Computed values

K2HgSnS2Te2 (space group Fmm2, orthorhombic) was studied in DFT-HSE06, where its computed band gap equals 0.64 eV.
ordered AlTe0.5Se0.5 (space group P6_3mc, hexagonal) was studied in rev-vdW-DF2, where its volume per atom equals 28.3 Å^3/atom.
Ni2Co7 (space group Immm, orthorhombic) was studied in PBEsol+DMFT, where its maximum PM-phase persistent d-shell moment equals 0.853 μB, its largest equal-time local magnetic moment of any d shell equals 1.629 μB and its quasiparticle mass enhancement equals 2.176.
Within DFT-PBEsol, orthorhombic CsPbBr3 (ε = -2.4% along [010], all other strain components zero) is found to have a median of the optical transition energies of 5.758 eV, an elastic strain energy of 2.052 meV per atom and a σ (uniaxial, tension positive) of -0.699 GPa.
La4AgAuGe4 (space group Cm, monoclinic) (cell parameters taken from La4AgAuSi4) was studied in DFT-PBEsol, where its mean nearest-neighbour distance equals 2.766 angstrom and its average distance from the Ge site to the atoms in its nearest-neighbour shell equals 2.548 angstrom.
In2Se3S2 (space group Cm) was studied in DFT-HSE06, where its In-site bond length averaged over the 4 nearest neighbours equals 2.555 angstrom.
Within PET-OMat-S (machine-learned potential), Sr3Tl (space group P4/mmm, tetragonal) is found to have a polycrystalline shear modulus in the Voigt-Reuss-Hill approximation of 9.81 GPa, a VRH Young's modulus of 24.26 GPa, a c11 of 29.87 GPa, a c12 of 9.96 GPa, a c13 of 8.85 GPa and a c33 of 24.03 GPa.
Within DFT-r2SCAN, ScBr2I (space group C2/m) is found to have a computed direct band gap of 3.035 eV.
Within r2SCAN+D3(BJ), GeH3BCl5NSi (space group P2_1/m, monoclinic) (at 2 GPa) is found to have a volume per atom of 17.3 Å^3/atom.
Ag3Sn (space group P63/mmc) (-1.6% biaxial strain in the (10-10) plane) was studied in DFT-PBEsol, where its elastic strain energy equals 3.594 meV per atom and its direction-averaged in-plane stress σip (positive for tension) equals -2.125 GPa.
CaPt2ZnSi (space group P4/nmm, tetragonal) was studied in DFT-r2SCAN, where its ΔHf equals -0.95 eV per atom.
MnCoZrSi2 (space group I-4m2) was studied in DFT (LDA) (remark: doubtful; without LO-TO splitting), where its maximum zone-center phonon frequency (no LO-TO splitting) equals 481 cm-1.
Within DFT-PBEsol, LuVNO (space group P4/mmm, tetragonal) (+3% equibiaxial strain in (001)) is found to have a magnetic moment of 0.00 μB/atom.
Within DFT-HSE06, ordered Hg0.75Cd0.25S (space group P-43m, cubic) (cell parameters taken from Pb3CdS4) is found to have a computed band gap of 0.30 eV.
Within DFT-r2SCAN, TaNbWMo (space group P-43m, cubic) is found to have a volume per atom of 16.7 Å^3/atom.
Within optB86b-vdW, Rh3Ni2 (space group R-3m) is found to have a computed band gap of 0.00 eV.
Within SevenNet-0 (machine-learned potential), Ga3Al5N7P (space group P3m1, trigonal) is found to have a ΔHf of -0.91 eV per atom.
MgSnO3 (space group P4mm, tetragonal) was studied in MACE-MPA-0+D3(BJ) (machine-learned potential), where its ΔHf equals -1.95 eV per atom.
Within DFT-r2SCAN, W3Hf2Ta3C8 (space group P2/m, monoclinic) (remark: without LO-TO splitting) is found to have a maximum zone-center phonon frequency (no LO-TO splitting) of 704 cm-1.
HfZrPdS6 (space group P1, triclinic) was studied in DFT-r2SCAN, where its me* equals 0.63 m_e.
Within DFT-r2SCAN, ScRu2BP (space group Cmcm, orthorhombic) (remark: without LO-TO splitting) is found to have a maximum zone-center phonon frequency (no LO-TO splitting) of 906 cm-1.
C2N2Se (space group Cmce, orthorhombic) (at 4 GPa) was studied in SCAN+rVV10, where its computed band gap equals 3.28 eV.
YGe3 (space group Cmcm, orthorhombic) (+1% equibiaxial strain in (100)) was studied in HSE12s, where its DOS near EF (about ±0.2 eV) equals 0.302 states/eV per atom.
Within DFT-r2SCAN, NpB6 (space group P4/mmm, tetragonal) is found to have a computed band gap of 0.00 eV.